First-principles data

LiCaAlN<sub>2</sub> (P-1, No. 2)
functional: DFT-r2SCAN
mean atomic volume: 11.4 Å³/atom

RbBaBiF<sub>6</sub> (Cm, No. 8), species: La
functional: r2SCAN+U
energy given off on taking up solid La: 7.32 eV per La atom
mass of La taken up in step 1 relative to initial sample mass: 25.5 %

ScVO4 (Cmcm), ion: H, by: interstitial, directions: 3
functional: HSE06 (on a learned potential's structures, which DFT didn't relax again where its forces were small, with any size correction from that potential's own relaxations, and in HSE06's lattice)
E<sub>m</sub> (H_i, 3D, HSE06): 1.25 eV

gallium molybdate (R-3, No. 148)
functional: DFT-r2SCAN
modulus of rigidity: 21 GPa
elastic modulus (E): 48 GPa

CuAl<sub>2</sub>VN<sub>4</sub> (I-42m, No. 121)
functional: DFT-r2SCAN
calculated density: 4.37 g cm⁻³
energy above the lowest-energy combination of other phases: 133 meV per atom
cohesion energy: 5.38 eV atom⁻¹

GdBi<sub>23</sub>Cu<sub>8</sub>O<sub>48</sub> (C2, No. 5)
functional: r2SCAN+U
remark: the magnetic order is undecided
net magnetic moment μ: 0.09 μB/atom

SrCaHf<sub>2</sub>O<sub>6</sub> (Pmn2<sub>1</sub>, No. 31)
functional: r2SCAN+rVV10
energy above the lowest-energy combination of other phases: 9 meV per atom

Na<sub>2</sub>Ti<sub>6</sub>O<sub>11</sub> (C2/m, No. 12)
functional: DFT-r2SCAN
bulk elastic modulus: 124 GPa